DFT results

[DFT (r2SCAN)] trigonal Al2I3Br3 in P31m, temperature: 300, doping: 19: transport effective mass at an electron density of 10¹⁹ cm⁻³ and 300 K = 0.73 m₀, electron Fermi-surface complexity factor (carrier density 10¹⁹ cm⁻³, T = 300 K) = 1.0, doping-optimised n-type power factor along the most favourable axis at room temperature for a 10 fs scattering time = 5.0 μW/(cm K²), hole conductivity effective mass at room temperature and a carrier concentration of 10¹⁹ cm⁻³ = 0.61 m₀, complexity factor at room temperature under 10¹⁹ cm⁻³ hole doping = 2.9, doping-optimized p-type power factor along the most favorable axis at room temperature for a 10 fs scattering time = 11.9 μW/(cm K²)
[DFT (r2SCAN)] tetragonal BeP2N4 (beryllium phosphorus nitride) in I-4, temperature: 300, doping: 19: transport effective mass at an electron density of 10¹⁹ cm⁻³ and 300 K = 0.42 m₀, electron Fermi-surface complexity factor (carrier density 10¹⁹ cm⁻³, T = 300 K) = 1.0, maximum n-type power factor at room temperature (τ = 10 fs) = 2.7 μW/(cm K²), doping-optimised n-type power factor along the most favourable axis at room temperature for a 10 fs scattering time = 3.0 μW/(cm K²), thermoelectric power factor (PF) anisotropy ratio, best/worst axis, with electron doping optimized for the best axis (T = 300 K) = 1.3, hole conductivity effective mass at room temperature and a carrier concentration of 10¹⁹ cm⁻³ = 2.38 m₀